Mg3RuRh2Sn3 (P-62m) by r2SCAN → occupation n_5p per Sn atom 3.0, centre of gravity of the occupied Sn 5p states with respect to the Fermi energy -3.45 eV
MgRhPtIn (F-43m) by r2SCAN → occupation n_4d per Rh atom 8.7, centre of gravity of the occupied Rh 4d states with respect to the Fermi energy -2.40 eV, occupation n_5d per Pt atom 9.2, centre of gravity of the occupied Pt 5d states with respect to the Fermi energy -3.76 eV, occupation n_5s per In atom 1.2, centre of gravity of the occupied In 5s states with respect to the Fermi energy -6.98 eV
FeAuTe4 (C2/m) by r²SCAN+rVV10 → occupation n_3d per Fe atom 6.6, centre of gravity of the occupied Fe 3d states with respect to the Fermi energy -3.06 eV, occupation n_5d per Au atom 9.5, centre of gravity of the occupied Au 5d states with respect to the Fermi energy -4.98 eV, occupation n_5s per Te atom 1.9, centre of gravity of the occupied Te 5s states with respect to the Fermi energy -11.62 eV
CaTaRu2 (P4/mmm) by r2SCAN → occupation n_5d per Ta atom 3.7, centre of gravity of the occupied Ta 5d states with respect to the Fermi energy -2.98 eV, occupation n_4d per Ru atom 7.6, centre of gravity of the occupied Ru 4d states with respect to the Fermi energy -2.05 eV
MoRh5 (Cmmm) by r2SCAN → occupation n_4d per Mo atom 5.0, centre of gravity of the occupied Mo 4d states with respect to the Fermi energy -3.47 eV, occupation n_4d per Rh atom 8.2, centre of gravity of the occupied Rh 4d states with respect to the Fermi energy -3.12 eV
AmZr2F12 (C2/m) by r2SCAN → occupation n_6d per Am atom 1.1, occupied Am 6d band center relative to the valence band maximum -3.77 eV, occupation n_5f per Am atom 5.5, occupied Am 5f band center relative to the valence band maximum -1.23 eV, occupation n_4d per Zr atom 1.4, occupied Zr 4d band center relative to the valence band maximum -3.91 eV
Tl2Zr(AsO4)2 (P-3) by r2SCAN → occupation n_4s per As atom 0.5, occupied As 4s band center relative to the valence band maximum -8.21 eV, occupation n_4p per As atom 1.2, occupied As 4p band center relative to the valence band maximum -4.70 eV, occupation n_2p per O atom 4.9, occupied O 2p band center relative to the valence band maximum -2.26 eV
CsK3Br4 (Cmmm) by r²SCAN+rVV10 → occupation n_5p per Cs atom 6.0, occupied Cs 5p band center relative to the valence band maximum -6.19 eV, occupation n_3p per K atom 6.0, occupied K 3p band center relative to the valence band maximum -11.60 eV, occupation n_4p per Br atom 5.8, occupied Br 4p band center relative to the valence band maximum -0.49 eV
In3GaO6 (Ia-3) by r2SCAN → occupation n_5s per In atom 0.5, occupied In 5s band center relative to the valence band maximum -4.59 eV, occupation n_5p per In atom 0.7, occupied In 5p band center relative to the valence band maximum -2.83 eV, occupation n_4s per Ga atom 0.6, occupied Ga 4s band center relative to the valence band maximum -5.37 eV
BaAuIn2Si (I4mm) by r2SCAN → occupation n_5p per In atom 2.2, centre of gravity of the occupied In 5p states with respect to the Fermi energy -3.38 eV, occupation n_3p per Si atom 3.2, centre of gravity of the occupied Si 3p states with respect to the Fermi energy -2.86 eV
ScVSbO6 (C2/c) by r²SCAN+U → occupation n_3d per Sc atom 1.1, occupied Sc 3d band center relative to the valence band maximum -3.97 eV, occupation n_3d per V atom 2.9, occupied V 3d band center relative to the valence band maximum -3.44 eV, occupation n_5s per Sb atom 0.7, occupied Sb 5s band center relative to the valence band maximum -8.86 eV
Ho2CdGe2 (P4/mbm) by r2SCAN → occupation n_4p per Ge atom 3.2, centre of gravity of the occupied Ge 4p states with respect to the Fermi energy -2.96 eV